PBE+D3(BJ) run on ordered W0.25Mo0.75S2 (space group Pmm2), neutral Mo vacancy (site 2 of 3), vs. pure elements, 24 atoms/cell finished: E_form = 6.7 eV